r2SCAN + SOC gives electrons in MoO2Cl2·H2O in Pmn2_1, no. 31 a Seebeck coefficient S at T = 600 K and doping concentration 1e+18 cm⁻³ of -797 μV/K, a Seebeck coefficient S at T = 600 K and doping concentration 1e+19 cm⁻³ of -598 μV/K, a Seebeck coefficient S at T = 600 K and doping concentration 1e+20 cm⁻³ of -399 μV/K and a Seebeck coefficient S at T = 600 K and doping concentration 1e+21 cm⁻³ of -196 μV/K.

r2SCAN + SOC predicts that holes in trimagnesium diborate in Pnnm, no. 58 has a Seebeck coefficient S at T = 600 K and doping concentration 1e+18 cm⁻³ of 854 μV/K, a Seebeck coefficient S at T = 600 K and doping concentration 1e+19 cm⁻³ of 655 μV/K, a Seebeck coefficient S at T = 600 K and doping concentration 1e+20 cm⁻³ of 457 μV/K and a Seebeck coefficient S at T = 600 K and doping concentration 1e+21 cm⁻³ of 262 μV/K.

r2SCAN + SOC predicts that electrons in BaSrO2 in P4/mmm has a Seebeck coefficient S at T = 600 K and doping concentration 1e+18 cm⁻³ of -606 μV/K, a Seebeck coefficient S at T = 600 K and doping concentration 1e+19 cm⁻³ of -408 μV/K, a Seebeck coefficient S at T = 600 K and doping concentration 1e+20 cm⁻³ of -218 μV/K and a Seebeck coefficient S at T = 600 K and doping concentration 1e+21 cm⁻³ of -71 μV/K.

HSE06 + SOC predicts that electrons in Mg3Nb2O8 in C2/m has a Seebeck coefficient S at T = 600 K and doping concentration 1e+18 cm⁻³ of -785 μV/K, a Seebeck coefficient S at T = 600 K and doping concentration 1e+19 cm⁻³ of -587 μV/K, a Seebeck coefficient S at T = 600 K and doping concentration 1e+20 cm⁻³ of -390 μV/K and a Seebeck coefficient S at T = 600 K and doping concentration 1e+21 cm⁻³ of -202 μV/K.

HSE06 + SOC gives electrons in CsBO2 in R-3c a Seebeck coefficient S at T = 600 K and doping concentration 1e+18 cm⁻³ of -499 μV/K, a Seebeck coefficient S at T = 600 K and doping concentration 1e+19 cm⁻³ of -303 μV/K and a Seebeck coefficient S at T = 600 K and doping concentration 1e+20 cm⁻³ of -128 μV/K.

r2SCAN + SOC gives holes in RbCdAuS2 in Pcca, no. 54 a Seebeck coefficient S at T = 600 K and doping concentration 1e+18 cm⁻³ of 599 μV/K, a Seebeck coefficient S at T = 600 K and doping concentration 1e+19 cm⁻³ of 402 μV/K, a Seebeck coefficient S at T = 600 K and doping concentration 1e+20 cm⁻³ of 215 μV/K and a Seebeck coefficient S at T = 600 K and doping concentration 1e+21 cm⁻³ of 90 μV/K.

HSE06 + SOC gives electrons in TlBa2SbO6 in Fm-3m a Seebeck coefficient S at T = 600 K and doping concentration 1e+18 cm⁻³ of -342 μV/K, a Seebeck coefficient S at T = 600 K and doping concentration 1e+19 cm⁻³ of -160 μV/K and a Seebeck coefficient S at T = 600 K and doping concentration 1e+20 cm⁻³ of -48 μV/K.

HSE06 + SOC gives electrons in LiBaP in P63/mmc a Seebeck coefficient S at T = 600 K and doping concentration 1e+18 cm⁻³ of -626 μV/K, a Seebeck coefficient S at T = 600 K and doping concentration 1e+19 cm⁻³ of -429 μV/K, a Seebeck coefficient S at T = 600 K and doping concentration 1e+20 cm⁻³ of -238 μV/K and a Seebeck coefficient S at T = 600 K and doping concentration 1e+21 cm⁻³ of -89 μV/K.

r2SCAN + SOC predicts that electrons in tetragonal strontium bismuth tantalum oxide has a Seebeck coefficient S at T = 600 K and doping concentration 1e+18 cm⁻³ of -618 μV/K, a Seebeck coefficient S at T = 600 K and doping concentration 1e+19 cm⁻³ of -420 μV/K, a Seebeck coefficient S at T = 600 K and doping concentration 1e+20 cm⁻³ of -228 μV/K and a Seebeck coefficient S at T = 600 K and doping concentration 1e+21 cm⁻³ of -59 μV/K.

HSE06 + SOC predicts that electrons in Sn2GeF8 in C2/m, no. 12 has a Seebeck coefficient S at T = 600 K and doping concentration 1e+18 cm⁻³ of -720 μV/K, a Seebeck coefficient S at T = 600 K and doping concentration 1e+19 cm⁻³ of -522 μV/K, a Seebeck coefficient S at T = 600 K and doping concentration 1e+20 cm⁻³ of -326 μV/K and a Seebeck coefficient S at T = 600 K and doping concentration 1e+21 cm⁻³ of -141 μV/K.

HSE06 + SOC gives holes in Hf2Ru3Sb2 in R3m a Seebeck coefficient S at T = 600 K and doping concentration 1e+18 cm⁻³ of 555 μV/K, a Seebeck coefficient S at T = 600 K and doping concentration 1e+19 cm⁻³ of 359 μV/K, a Seebeck coefficient S at T = 600 K and doping concentration 1e+20 cm⁻³ of 178 μV/K and a Seebeck coefficient S at T = 600 K and doping concentration 1e+21 cm⁻³ of 57 μV/K.

HSE06 + SOC gives electrons in LiBiPd2O4 in P4/nmm, no. 129 a Seebeck coefficient S at T = 600 K and doping concentration 1e+18 cm⁻³ of -558 μV/K, a Seebeck coefficient S at T = 600 K and doping concentration 1e+19 cm⁻³ of -362 μV/K, a Seebeck coefficient S at T = 600 K and doping concentration 1e+20 cm⁻³ of -177 μV/K and a Seebeck coefficient S at T = 600 K and doping concentration 1e+21 cm⁻³ of -64 μV/K.

r2SCAN + SOC gives holes in Na2SrMg(PO4)2 in C2/c, no. 15 (remark: The holes are so heavy that they may hop rather than move in bands, which the calculation assumes) a Seebeck coefficient S at T = 600 K and doping concentration 1e+18 cm⁻³ of 828 μV/K, a Seebeck coefficient S at T = 600 K and doping concentration 1e+19 cm⁻³ of 629 μV/K, a Seebeck coefficient S at T = 600 K and doping concentration 1e+20 cm⁻³ of 431 μV/K and a Seebeck coefficient S at T = 600 K and doping concentration 1e+21 cm⁻³ of 235 μV/K.

HSE06 + SOC gives holes in Sn2SeS in Pmn2_1, no. 31 a Seebeck coefficient S at T = 600 K and doping concentration 1e+18 cm⁻³ of 566 μV/K, a Seebeck coefficient S at T = 600 K and doping concentration 1e+19 cm⁻³ of 368 μV/K, a Seebeck coefficient S at T = 600 K and doping concentration 1e+20 cm⁻³ of 177 μV/K and a Seebeck coefficient S at T = 600 K and doping concentration 1e+21 cm⁻³ of 50 μV/K.

r2SCAN + SOC gives holes in C18H15AgN4O4 in P-1, no. 2 (remark: The holes are so heavy that they may hop rather than move in bands, which the calculation assumes) a Seebeck coefficient S at T = 600 K and doping concentration 1e+18 cm⁻³ of 720 μV/K, a Seebeck coefficient S at T = 600 K and doping concentration 1e+19 cm⁻³ of 522 μV/K, a Seebeck coefficient S at T = 600 K and doping concentration 1e+20 cm⁻³ of 322 μV/K and a Seebeck coefficient S at T = 600 K and doping concentration 1e+21 cm⁻³ of 109 μV/K.

r2SCAN + SOC gives holes in La2HfO5 in C2/c, no. 15 a Seebeck coefficient S at T = 600 K and doping concentration 1e+18 cm⁻³ of 789 μV/K, a Seebeck coefficient S at T = 600 K and doping concentration 1e+19 cm⁻³ of 590 μV/K, a Seebeck coefficient S at T = 600 K and doping concentration 1e+20 cm⁻³ of 392 μV/K and a Seebeck coefficient S at T = 600 K and doping concentration 1e+21 cm⁻³ of 196 μV/K.